Calculations on monoclinic K₄Na₄SiGe₃As₈ (space group C2, #5) (-3.6% biaxial strain in the (001) plane) with revPBE (remark: doubtful) yield a hole eff. mass (directional harmonic avg.) of 1.199 m_e. With DFT-PBEsol, we obtain for rhombohedral Cd₅S₃Se₂ (space group R3m, #160) a hole eff. mass (directional harmonic avg.) of 0.245 m_e. With WC, we obtain for Ga3Al2Sb5 (space group I-4m2) (remark: doubtful: the gap is so narrow that the bands may be inverted) a hole eff. mass (directional harmonic avg.) of 0.049 m_e. With DFT-PBEsol, we obtain for HfZr3S8 (space group P-43m) (remark: doubtful) a hole eff. mass (directional harmonic avg.) of 0.668 m_e. Calculations on tetragonal BaSrHfSnO₆ (space group P4₂/m, #84) with DFT-r2SCAN (remark: doubtful) yield a hole eff. mass (directional harmonic avg.) of 1.347 m_e. With vdW-DF, we obtain for orthorhombic GeF₂ (space group Pnma, #62) (+3% uniaxial strain along [010], other dimensions held) (remark: doubtful) a hole eff. mass (directional harmonic avg.) of 5.334 m_e. Calculations on monoclinic Ta₂O₅ (space group Cm, #8) (+2.25% shear strain between [001] and [010]) with DFT-PBEsol yield a hole eff. mass (directional harmonic avg.) of 2.116 m_e, a total energy per atom referenced to zero strain of 1.218 meV per atom and a σ_shear of 1.391 GPa. With rev-vdW-DF2, we obtain for orthorhombic W₂S₃Te (space group Pmn2₁, #31) a hole eff. mass (directional harmonic avg.) of 1.480 m_e.